Simulation summary

compound & system & method & remark & result \\
\hline
gaseous SbH2(NEt2) & name: (diethylamido)dihydridoantimony & B2GP-PLYP-D3(BJ)//ωB97X-D3(BJ) & not checked against measurements; the ion is at best metastable & adiabatic ionization potential 7.36 eV; adiabatic EA -0.28 eV; E(neutral) − E(anion) at the anion's equilibrium geometry 0.98 eV \\
gaseous WHEt4 & name: tetraethylhydridotungsten & ωB97M-V//ωB97X-D3(BJ) & not checked against measurements; a ground state's spin is unsure & adiabatic ionization energy (AIE) including structural rearrangement of the cation 6.27 eV \\
gaseous TiCl3(NMe2) & name: trichloro(dimethylamido)titanium & r²SCAN-D4//ωB97X-D3(BJ) & not checked against measurements; the ion is at best metastable & adiabatic ionization potential 8.49 eV \\
gaseous NbF4(OtBu) & name: (tert-butoxo)tetrafluoroniobium & B2GP-PLYP-D3(BJ)//ωB97X-D3(BJ) & not checked against measurements & adiabatic ionisation potential (AIP) for forming the cation as weakly bound fragments 9.81 eV; EA (vertical) 0.38 eV; adiabatic EA 1.34 eV; E(neutral) − E(anion) at the anion's equilibrium geometry 2.01 eV \\
gaseous Y(NEtMe)(OH) & name: (ethylmethylamido)(hydroxo)yttrium & ωB97M-V//ωB97X-D3(BJ) & not checked against measurements & adiabatic ionization energy (AIE) including structural rearrangement of the cation 5.12 eV \\
gaseous TeCl(NEt2) & name: chloro(diethylamido)tellurium & CCSD(T)//ωB97X-D3(BJ) & not checked against measurements; the ion is at best metastable & adiabatic ionization potential 7.69 eV \\
gaseous NbF3(OiPr) & name: trifluoro(isopropoxo)niobium & ωB97M-V//ωB97X-D3(BJ) & not checked against measurements & adiabatic ionization potential 6.90 eV \\
gaseous Cr(CO)4(SMe2) & name: tetracarbonyl(dimethyl sulfide)chromium & PBE0-D3(BJ)//ωB97X-D3(BJ) & not checked against measurements; the double hybrid and the other functionals disagree; a ground state's spin is unsure & adiabatic ionization potential 7.00 eV \\